Computed values

The (001) surface of alpha-PbO2-type SnO2 in Pbcn (7.9 Å film) was studied in GGA-PBEsol, where its E_vac − E_VBM equals 7.3 eV. In the lab, SnO2 (P42/mnm) shows an ionisation energy of 7.9 eV.
A 2D form of GaInS2 in No. 186 (1L nanosheet) was studied in HSE06@PBE (remark: doubtful), where its E_vac − E_VBM equals 6.7 eV.
Within GGA-PBEsol, the (11-20) surface of Al2NP in R3m (6.9 Å film) is found to have an E_vac − E_VBM of 5.3 eV.
A 2D form of 1T-PtSe2 in No. 164 (1L nanosheet) was studied in DFT-LDA, where its E_vac − E_VBM equals 5.9 eV.
The (11-20) surface plane of In5Sb4Bi in No. 160 (4.6 Å thick layer) was studied in PBE+D3, where its E_vac − E_VBM equals 4.6 eV.
The (001) surface plane of BiCdS2Cl in No. 62 (18.8 Å thick layer) was studied in HSE06@PBE, where its E_vac − E_VBM equals 5.6 eV.
The (010) surface of LiAsSe2 in Cc (13.5 Å film) was studied in PBE0@PBE, where its E_vac − E_VBM equals 5.8 eV.
Within MS2, a 2D form of SnSSe in No. 186 (N = 4 layers) (remark: doubtful) is found to have an E_vac − E_VBM of 6.6 eV.